DFT results

Formula; Symmetry; Functional; Remark; Energy relative to the ordered Amm2 structure [meV/atom]
monoclinic ordered Ga₀.₂₅Al₀.₇₅P₀.₅As₀.₅; C2, #5; BEEF-vdW; -; -0.047
monoclinic ordered Cd₀.₅Hg₀.₂₅Zn₀.₂₅Se; Pm, #6; DFT-PBEsol; -; -1.658
orthorhombic CaY₂Au₂AgIn₃; Imm2, #44; BEEF-vdW; doubtful: it includes the strain energy of another functional's geometry; -1.868